Calculated properties

[r²SCAN] Ti5Si4 (P4_12_12, No. 92), isolated Zr solute atom: dilute heat of solution of Zr = -1.57 eV, enthalpy of solution of Zr at saturation = 0.08 eV, relaxation volume of the Zr solute = 5.2 Å^3
[r²SCAN] TaRu7 (P-6m2), dilute Zr solute: dilute heat of solution of Zr = -0.58 eV, enthalpy of solution of Zr at saturation = 0.86 eV, relaxation volume of the Zr solute = 2.8 Å^3
[r²SCAN] Ti2CN (P4/mmm), dilute Zr solute: dilute heat of solution of Zr = -1.65 eV, enthalpy of solution of Zr at saturation = 0.47 eV, relaxation volume of the Zr solute = 6.0 Å^3
[r²SCAN] Ti3NbN4 (Pm-3m), dilute Zr solute: dilute heat of solution of Zr = -2.89 eV, enthalpy of solution of Zr at saturation = -0.02 eV, relaxation volume of the Zr solute = 3.2 Å^3